Calculated properties

| formula | case | method | remark | permanent energy change of the relaxed substrate and any sputtered or scattered species at rest, referenced to the unbombarded substrate and free projectile [eV] |
|---|---|---|---|---|
| fluorinated monoclinic HfO2(-111), with 18.3 F per nm² | one impact of a neutral 25 eV Ar atom, incident at 55° from the normal, on a line that passes 1.85 Å from F 1.2 Å above the top and 0.91 Å from F 0.9 Å above the top, slab at 0 K | RPBE on r2SCAN geometries | not checked against measurements; one trajectory, not a mean | 0.58 |
| bare amorphous Al2O3 | one impact of a neutral 35 eV Ar atom, incident along the normal, aimed at a point 0.1 Å from the highest atom, which is O, on a line that passes 0.10 Å from O at the top and 1.49 Å from Al 0.5 Å below the top, slab at 0 K | r2SCAN+rVV10 on r2SCAN geometries | not checked against measurements; one trajectory, not a mean; a learned potential made the glass | 1.75 |
| (100)-oriented silicon with 10.2 × 10¹⁴ chlorine atoms/cm² added to its bare p(2×2) asymmetric-dimer surface | one impact of a neutral 35 eV Ar atom, incident along the normal, aimed at a point 0.1 Å from the middle of the widest gap between the top atoms, on a line that passes 0.29 Å from Cl 1.1 Å below the top and 0.60 Å from Si 3.0 Å below the top, slab at 0 K | r2SCAN+rVV10 on r2SCAN geometries | not checked against measurements; one trajectory, not a mean | 5.71 |
| a-SiO2 with 2.1 OSiMe3 nm⁻² and 2.1 OH nm⁻² | one impact of a neutral 25 eV Ar atom, incident along the normal, aimed at a point 0.1 Å from the highest Si atom, on a line that passes 1.55 Å from H 1.8 Å above the top and 1.67 Å from H 1.9 Å above the top, slab at 0 K | r2SCAN meta-GGA | not checked against measurements; a longer run might end differently; one trajectory, not a mean; a learned potential made the glass | 3.88 |